At the RPBE level, S at the fcc Cu Σ7(111) twist grain boundary (1 solute atom per 1.16 nm²) (remark: the same calculation in r2SCAN missed its lab check) shows an E$_{seg}$ at the most favorable segregation site, relative to a substitutional site in bulk Cu (negative if bound) of -0.44 eV.